First-principles data

r2SCAN meta-GGA predicts that a Zn atom (bonded to 4 O; 2.97 Å from the defect) at interstitial H (charge -1; as a hydroxyl; nearest metals Ga at 2.3 Å, Zn at 2.5 Å, Zn at 2.8 Å, Zn at 2.9 Å and Zn at 3.0 Å) in amorphous Ga-Zn-O with Ga:Zn = 1:1 (remark: not checked against measurements; a learned potential made the glass; metals trap two of the electrons, and in HSE06 such forms are almost never as stable as charge +1; includes a lasting rearrangement of the glass; without the cell's charged background, about 0.2 eV higher per unit of positive charge; with the core hole its sign may differ) has a Zn 1s XPS binding energy shift (initial-state approximation) referenced to the mean of all Zn sites in the defect-free film of -0.30 eV and an initial-state Zn 1s core-level binding energy shift relative to the same atom in the defect-free structure of 0.23 eV.
B2GP-PLYP-D3(BJ)//ωB97X-D3(BJ) predicts that the gas-phase dissociative electron attachment e⁻ + Rh(EtCp)(CO) → Rh(CO) + EtCp⁻ (remark: not checked against measurements; a ground state's spin is unsure) has a thermochemical threshold at 0 K of 1.53 eV.